DFT results

the gas-phase protolysis Rh(EtCp)(CO)2 + PH3 → Rh(PH2)(CO)2 + EtCpH, EtCpH: 1-ethylcyclopentadiene; ωB97X-D3(BJ); Rh-C distance (reacting bond in the first reactant) 2.22 Å; Rh-C Mayer bond order (reacting bond in the first reactant) 1.67; Hirshfeld charge on the Rh in the first reactant 0.21 e; H-P distance (reacting bond in the second reactant) 1.42 Å; H-P Mayer bond order (reacting bond in the second reactant) 0.98